Computed values

Q: What does mBEEF give for the neutral F interstitial in Zn4CdMg2O7 in Cm (28-atom supercell)?
A: The net spin moment of the cell is 0.997 μB and the largest spin moment on one atom is 0.163 μB.

Q: What does TM give for Ga substituting for Al (next to 9 Al and 3 Ni) in NiAl in P-3m1 (1 in 27) (remark: doubtful: the cells may be in different spin or electronic states, so their differences needn't come from the stated change)?
A: The net spin moment of the cell is 8.625 μB.

Q: What does DFT (PBEsol) give for Co substituting for Ga in a sheet of InGaSTe (1 in 9) (remark: doubtful: the moment doesn't fit the electron count, so bands are partly filled on this k-mesh)?
A: The net spin moment of the cell is 1 μB and the largest spin moment on one atom is 0.952 μB.

Q: What does TASK give for a neutral Bi vacancy (site 1 of 2) in RbKSn2Bi2 in P3m1 (24-atom cell) (remark: doubtful: the moment doesn't fit the electron count, so bands are partly filled on this k-mesh)?
A: The net spin moment of the cell is 1.111 μB and the largest spin moment on one atom is 0.161 μB.

Task: estimate the r²SCAN-L result for a C atom occupying an O lattice site (5-fold site) in cadmium stannate (Cd2SnO4) in Pbam (sublattice concentration 1/16).
Answer: net spin moment of the cell 2 μB and largest spin moment on one atom 0.675 μB

Task: estimate the r²SCAN+D3(BJ) result for a neutral Ga vacancy (next to 3 As and 1 P) in In2GaPAs2 in P3m1 (48-atom cell) (remark: doubtful: the moment doesn't fit the electron count, so bands are partly filled on this k-mesh).
Answer: net spin moment of the cell 1.649 μB and largest spin moment on one atom 0.215 μB

Task: estimate the DFT-LDA result for a neutral As vacancy (site 3 of 3) in Al4PAs3 in Pmn21 (32-atom cell) (remark: doubtful).
Answer: net spin moment of the cell 0.000 μB and largest spin moment on one atom 0.000 μB

Task: estimate the DFT-LDA result for a Li atom occupying a Ni lattice site in wolframite-type nickel molybdate (dopant: Li, 25%) (remark: not the ground state).
Answer: net spin moment of the cell 5 μB and largest spin moment on one atom 1.212 μB

Task: estimate the DFT (PBEsol) result for a Bi atom occupying a S lattice site (site 2 of 3) in CuLa3SiS7 in P6_3 (sublattice concentration 1/14) (remark: doubtful).
Answer: net spin moment of the cell 0.497 μB and largest spin moment on one atom 0.095 μB

Q: What does DFT (PBEsol) give for C substituting for N in UNCl in P4/nmm (1 in 8)?
A: The net spin moment of the cell is 14.98 μB and the largest spin moment on one atom is 1.527 μB.

Task: estimate the r2SCAN meta-GGA result for Re substituting for W in CaWO4 in C2/c (1 in 4).
Answer: net spin moment of the cell 1 μB

Q: What does r2SCAN meta-GGA give for an Ag atom occupying a Cd lattice site in CrCdF6 in R-3 (sublattice concentration 1/4)?
A: The net spin moment of the cell is 7 μB and the largest spin moment on one atom is 1.722 μB.

Q: What does DFT-LDA give for a neutral vacant N site (next to 2 Al, 1 Ga and 1 In) in Al5Ga2InN8 in P-4m2 (32-atom supercell)?
A: The net spin moment of the cell is 0.926 μB and the largest spin moment on one atom is 0.223 μB.

Task: estimate the DFT-LDA result for P substituting for Cd in cinnabar CdTe in P3121 (1 in 12) (remark: doubtful).
Answer: net spin moment of the cell 0.323 μB and largest spin moment on one atom 0.058 μB

Task: estimate the mBEEF result for a neutral Na antisite on the Cd site in CdNa2Br4 in Cmmm (28-atom supercell).
Answer: net spin moment of the cell 0.998 μB and largest spin moment on one atom 0.098 μB

Task: estimate the r2SCAN meta-GGA result for a P atom occupying a Mg lattice site in LiNbO3-type magnesium titanate in R3c (sublattice concentration 1/8).
Answer: net spin moment of the cell 1 μB and largest spin moment on one atom 0.183 μB

Task: estimate the optB86b-vdW result for a Sb atom occupying a Si lattice site in zinc metasilicate (ZnSiO3) in Ibam (sublattice concentration 1/12).
Answer: net spin moment of the cell 1 μB and largest spin moment on one atom 0.199 μB

Q: What does r2SCAN meta-GGA give for Al5B20C2N23 in P1 (far pair) (remark: doubtful: the moment doesn't fit the electron count, so bands are partly filled on this k-mesh)?
A: The net spin moment of the cell is 1.052 μB and the largest spin moment on one atom is 0.317 μB.

Task: estimate the r2SCAN meta-GGA result for a Pb atom occupying an In lattice site in InAgMg2Te4 in I-42m (sublattice concentration 1/5).
Answer: net spin moment of the cell 1 μB and largest spin moment on one atom 0.127 μB

Q: What does r²SCAN+D3(BJ) give for a neutral In vacancy (next to 4 P) in In3Al2NP4 in Cm (30-atom cell)?
A: The net spin moment of the cell is 1 μB and the largest spin moment on one atom is 0.307 μB.

Task: estimate the r2SCAN meta-GGA result for a N atom occupying a Se lattice site (4-fold site) in ZnYCsSe3 in Cmcm (sublattice concentration 1/18) (remark: doubtful: the moment doesn't fit the electron count, so bands are partly filled on this k-mesh).
Answer: net spin moment of the cell 0.528 μB and largest spin moment on one atom 0.093 μB

Task: estimate the r2SCAN meta-GGA result for a neutral vacant In site (site 2 of 2) in PbIn2CaBr6 in R3 (30-atom supercell).
Answer: net spin moment of the cell 1 μB and largest spin moment on one atom 0.373 μB

Task: estimate the DFT (PBEsol) result for Bi substituting for Li in LiLa2FeO6 in R-3 (1 in 4) (remark: not the ground state).
Answer: net spin moment of the cell 14 μB and largest spin moment on one atom 2.942 μB

Q: What does BEEF-vdW give for a neutral vacant Cl site (site 1 of 3) in AgCs2Cl3 in Pnma (48-atom supercell)?
A: The net spin moment of the cell is 1.007 μB and the largest spin moment on one atom is 0.226 μB.